{"formula": "ZrTi7N8", "sg": "C2/m", "case": "-0.5% biaxial strain in the (001) plane", "xc": "PBEsol", "density of electronic states g(E) within roughly 0.4 eV on either side of the Fermi level [states/eV per atom]": 0.395, "elastic strain energy [meV per atom]": 0.908, "average in-plane stress (σ_xx + σ_yy)/2 (tensile > 0) [GPa]": -2.799}
{"formula": "Hf3WO8", "sg": "Pmmm, orthorhombic", "case": "ε_biax = +2% in the (001) plane", "xc": "r2SCAN", "remark": "doubtful: the average over energy may be far from the value at the Fermi level itself, and can even change the other way", "density of electronic states g(E) within roughly 0.4 eV on either side of the Fermi level [states/eV per atom]": 0.412}
{"formula": "NbO2", "sg": "C2/m, monoclinic", "xc": "LDA", "density of electronic states g(E) within roughly 0.4 eV on either side of the Fermi level [states/eV per atom]": 0.317}
{"formula": "TiTaC2", "sg": "P2/m", "case": "-1.5% uniaxial strain along [001]", "xc": "PBE", "density of electronic states g(E) within roughly 0.4 eV on either side of the Fermi level [states/eV per atom]": 0.291}
{"formula": "MoSiC2", "sg": "P3m1, trigonal", "case": "ε_biax = +1.5% in the (11-20) plane", "xc": "LDA", "density of electronic states g(E) within roughly 0.4 eV on either side of the Fermi level [states/eV per atom]": 0.439}
{"formula": "InBiTe", "sg": "P3m1", "xc": "revPBE", "density of electronic states g(E) within roughly 0.4 eV on either side of the Fermi level [states/eV per atom]": 0.526}
{"formula": "W3Mo5N8", "sg": "P3m1, trigonal", "case": "ε_biax = +1% in the (0001) plane", "xc": "PBE", "remark": "doubtful: the average over energy may be far from the value at the Fermi level itself, and can even change the other way", "density of electronic states g(E) within roughly 0.4 eV on either side of the Fermi level [states/eV per atom]": 0.394}
{"formula": "TiMo2TaSe8", "sg": "Pmm2, orthorhombic", "xc": "GFN1-xTB (tight binding)", "remark": "doubtful: it relaxed to a cell whose proportions differ from the given one's by over 8%", "density of electronic states g(E) within roughly 0.4 eV on either side of the Fermi level [states/eV per atom]": 0.667}
{"formula": "delta-MoN", "sg": "P63mc", "case": "-1% uniaxial strain along [1-100]", "xc": "r2SCAN", "remark": "doubtful: the cells may differ in a second way, such as a distortion that only some of them made, so their differences needn't come from the stated change", "density of electronic states g(E) within roughly 0.4 eV on either side of the Fermi level [states/eV per atom]": 0.375, "elastic strain energy [meV per atom]": -1.847, "axial stress under uniaxial loading (tensile positive) [GPa]": -6.341}
{"formula": "Fe3C2", "sg": "Pnma, orthorhombic", "xc": "PBE", "density of electronic states g(E) within roughly 0.4 eV on either side of the Fermi level [states/eV per atom]": 0.737, "spin polarization near the Fermi level [%]": -21.86, "maximum local spin moment [Bohr magnetons]": 1.731}
{"formula": "NiIn2S4", "sg": "Fd-3m, cubic", "xc": "PBE", "density of electronic states g(E) within roughly 0.4 eV on either side of the Fermi level [states/eV per atom]": 0.596, "spin polarization near the Fermi level [%]": -53.05, "maximum local spin moment [Bohr magnetons]": 1.134}
{"formula": "TaReSi", "sg": "Ima2, orthorhombic", "xc": "vdW-DF-cx", "density of electronic states g(E) within roughly 0.4 eV on either side of the Fermi level [states/eV per atom]": 0.490}
{"formula": "Cr2WMoN4", "sg": "P3m1, trigonal", "case": "9% unlike-species pairs, P3m1 ordering", "xc": "r²SCAN+rVV10", "density of electronic states g(E) within roughly 0.4 eV on either side of the Fermi level [states/eV per atom]": 0.557}
{"formula": "SbB5P6", "sg": "Amm2, orthorhombic", "xc": "r²SCAN+rVV10", "density of electronic states g(E) within roughly 0.4 eV on either side of the Fermi level [states/eV per atom]": 0.265}
{"formula": "TiMn2NbO8", "sg": "Cmmm", "xc": "PBEsol", "remark": "not the ground state", "density of electronic states g(E) within roughly 0.4 eV on either side of the Fermi level [states/eV per atom]": 0.390, "spin polarization near the Fermi level [%]": -39.83}
{"formula": "MoSnO4", "sg": "Cmmm, orthorhombic", "xc": "LDA", "density of electronic states g(E) within roughly 0.4 eV on either side of the Fermi level [states/eV per atom]": 0.538, "maximum local spin moment [Bohr magnetons]": 0.945}
{"formula": "Ti3Ta2Al11", "sg": "P4mm", "xc": "PBE", "density of electronic states g(E) within roughly 0.4 eV on either side of the Fermi level [states/eV per atom]": 0.402}
{"formula": "Sn6C5Ge", "sg": "P3m1, trigonal", "xc": "LDA", "density of electronic states g(E) within roughly 0.4 eV on either side of the Fermi level [states/eV per atom]": 0.169}
{"formula": "covellite CuS", "xc": "PBEsol", "density of electronic states g(E) within roughly 0.4 eV on either side of the Fermi level [states/eV per atom]": 0.323}
{"formula": "MoRu11", "sg": "R32", "case": "-0.5% uniaxial strain along [1-100]", "xc": "PBE", "density of electronic states g(E) within roughly 0.4 eV on either side of the Fermi level [states/eV per atom]": 0.900, "elastic strain energy [meV per atom]": 0.511, "axial stress under uniaxial loading (tensile positive) [GPa]": -2.377}
{"formula": "Mo3ReS8", "sg": "Imm2, orthorhombic", "case": "+2.4% uniaxial strain parallel to [100]", "xc": "LDA", "remark": "doubtful", "density of electronic states g(E) within roughly 0.4 eV on either side of the Fermi level [states/eV per atom]": 0.257}
{"formula": "CaSnCdO3", "sg": "P4mm, tetragonal", "case": "lattice fixed to that of CaSnZnO3", "xc": "rev-vdW-DF2", "density of electronic states g(E) within roughly 0.4 eV on either side of the Fermi level [states/eV per atom]": 0.093}
{"formula": "TiVO4", "sg": "I-4m2, tetragonal", "case": "relaxed from the Imm2 structure", "xc": "LDA", "density of electronic states g(E) within roughly 0.4 eV on either side of the Fermi level [states/eV per atom]": 0.476, "spin polarization near the Fermi level [%]": 68.71, "maximum local spin moment [Bohr magnetons]": 0.770}
{"formula": "HgMnSSe", "sg": "R3m, rhombohedral", "xc": "PBEsol", "density of electronic states g(E) within roughly 0.4 eV on either side of the Fermi level [states/eV per atom]": 0.434, "maximum local spin moment [Bohr magnetons]": 2.467}